* adsorbate-free Co(0001) surface, ordered monolayer of the thiol C8H18S (R-SH → RS* + ½ H2, R = octyl), 4.76 molecules per nm², 1 per cell: optB88-vdW on rev-vdW-DF2 geometries (remark: not checked against measurements; uncertain by about 0.2 μB) m_spin(coated FM slab) − m_spin(uncoated FM slab) -0.7 μB per molecule